Calculated properties

RPBE ΔSCF on r²SCAN+rVV10 geometries run on (0001) face of ruthenium with 25% of its hcp hollows filled by oxygen in a 2×2 superstructure, surface Ru atom (bonded to H, O and 9 Ru, and to N of the adsorbate; 0.9 Å below the adsorbate-free surface's top heavy atom) beside the adsorbed product of the step NH3 → NH2* + H* (NH3 dissociates at a bond to H), adsorbed at a surface density of 0.99 × 10¹⁴ per cm² (remark: the product may have lower forms) finished: core-level Ru 3d5/2 binding energy (from the Fermi level, calibrated to one measured line) = 280.21 eV, core-level Ru 3d5/2 binding-energy shift (relative to the substrate's own line) = 0.22 eV
r²SCAN ΔSCF on r²SCAN+rVV10 geometries run on bare RuAl (110) substrate, surface Ru atom (bonded to 6 Al and 4 Ru, and to Cl of the adsorbate; 0.1 Å above the adsorbate-free surface's top heavy atom; one of 2 alike) beside reacted SiH3Cl (split into SiH (on Ru), 2 × H (on Ru) and Cl (on Al and Ru)), adsorbed at a surface density of 1.00 × 10¹⁴ per cm² (remark: its lab check passed, but had no case like this; its calibration, in a metal, may not carry over; other products may be lower) finished: core-level Ru 3d5/2 binding energy (from the Fermi level, calibrated to one measured line) = 278.66 eV